1. CrMo$_2$B$_2$ in P4/mbm, no. 127: r2SCAN ρ × λ (worst axis) 19.6 ×10⁻¹⁶ Ω m²
2. NiYSrO$_4$ in I4mm, no. 107: r2SCAN+U ρ × λ (worst axis) 260 ×10⁻¹⁶ Ω m², spin polarization of the current 100 %
3. ZnEuGe in P6$_3$/mmc, no. 194: r2SCAN ρ × λ (worst axis) 53.2 ×10⁻¹⁶ Ω m², spin polarization of the current 66 %
4. Ga$_9$Au$_2$Ca$_3$ in Immm, no. 71: r2SCAN ρ × λ (worst axis) 34.5 ×10⁻¹⁶ Ω m²